Calculated properties

When MoOF4 adsorbed on a full inhibitor layer of acetic acid (bound by AcOH → C2H3O2* + ½ H2; 5.6 per nm²) on TiN(100) (clean surface) (1.78 nm² of surface per supercell) is calculated with rev-vdW-DF2//r2SCAN+rVV10 (remark: not checked against measurements; its electronic state is in doubt; the adsorbed precursor is ionized, so this holds only at about one per cell), the molecular adsorption energy (negative if bound) is -1.07 eV. We ran optB88-vdW//r2SCAN+rVV10 on tetrakis(dimethylamido)hafnium adsorbed on a full inhibitor layer of (dimethylamino)trimethylsilane (bound by SiMe3(NMe2) → SiC5H14N* + ½ H2; 2.0 per nm²) on bare cobalt(0001) (1.47 nm² of surface per supercell) (remark: not checked against measurements) and found that its molecular adsorption energy (negative if bound) is -1.10 eV. When dichlorobis(cyclopentadienyl)hafnium adsorbed on a full inhibitor layer of bis(dimethylamino)dimethylsilane (bound by SiMe2(NMe2)2 → SiC4H12N* + C2H6N*; 1.3 per nm²) on bare tungsten(110) (1.48 nm² of surface per supercell) is calculated with r2SCAN+rVV10 (remark: not checked against measurements; the inhibitors move aside, over an unknown barrier), the molecular adsorption energy (negative if bound) is -0.46 eV. We ran rev-vdW-DF2//r2SCAN+rVV10 on tricarbonyl(trimethylenemethane)ruthenium adsorbed on bare ruthenium(0001) (1.01 nm² of surface per supercell) (remark: this method missed its lab check on desorption; the adsorbed molecule has a nearly broken bond) and found that its molecular adsorption energy (negative if bound) is -3.54 eV.